First-principles data

Hf4RuIr3 (I4/mmm, no. 139) | r2SCAN | ε2^inter(0.5 eV) 157 | ε2^inter(0.75 eV) 67 | ε2^inter(1 eV) 30 | ε2^inter(1.25 eV) 19 | ε2^inter(1.5 eV) 17 | ε2^inter(2 eV) 15
CaAuSn (Imm2, no. 44) | r2SCAN | ε2^inter(0.5 eV) 14 | ε2^inter(0.75 eV) 16 | ε2^inter(1 eV) 16 | ε2^inter(1.25 eV) 12 | ε2^inter(1.5 eV) 17 | ε2^inter(2 eV) 19